Calculations on the (111) surface of Zr5AgIn2 (space group I4/mcm) with r2SCAN yield a workfunction of 3.84 eV.
With r2SCAN+rVV10, we obtain for the (110) face of Re$_3$Si$_4$Te$_3$ (space group Im$\bar{3}$m) a workfunction of 4.88 eV.
Calculations on the (112) face of Ca$_2$Cu$_2$Ga (space group Immm) with r2SCAN yield a workfunction of 3.21 eV.
Calculations on the (001) face of Sc$_2$Hf$_2$ZrGe$_3$ (space group Cmcm) with r2SCAN yield a workfunction of 3.05 eV.
With r2SCAN, we obtain for the (01$\bar{1}$1) face of LiPd$_2$Al$_3$ (space group P$\bar{3}$m1) a workfunction of 3.80 eV.
Calculations on the (01$\bar{1}$2) face of CaScO$_2$ (space group R$\bar{3}$m) with r2SCAN yield a workfunction of 3.45 eV.
Calculations on the (100) face of Hf$_2$TiSi$_2$ (space group P4/mbm) with r2SCAN yield a workfunction of 3.77 eV.
With r2SCAN, we obtain for the (401) face of Ca$_5$Ag$_2$Sn$_4$ (space group Pbam) a workfunction of 3.08 eV.
Calculations on the (01-15) surface of Sn2SbAs (space group R-3m) with r2SCAN+rVV10 yield a workfunction of 4.31 eV.
With r2SCAN, we obtain for the (101) face of Zr$_2$Au$_3$Al$_4$ (space group Cmce) a workfunction of 4.38 eV.
With r2SCAN, we obtain for the (010) face of Zr$_3$AlGe$_2$Si$_3$ (space group Cmcm) a workfunction of 4.52 eV.
Calculations on the (310) surface of Hf2NbSi2 (space group P4/mbm) with r2SCAN yield a workfunction of 4.16 eV.
With r2SCAN, we obtain for the (010) face of GdGa (space group Cmcm) a workfunction of 2.83 eV.
With r2SCAN, we obtain for the (10$\bar{1}$2) face of Y$_3$Pt$_8$Al$_{19}$ (space group P6$_3$/mmc) a workfunction of 4.19 eV.
With r2SCAN, we obtain for the (103) face of Ti$_2$ReBe (space group P4/mmm) a workfunction of 4.36 eV.
Calculations on the (10$\bar{1}$0) face of Hf$_3$Ta$_2$Si$_3$N (space group P6$_3$/mcm) with r2SCAN yield a workfunction of 4.74 eV.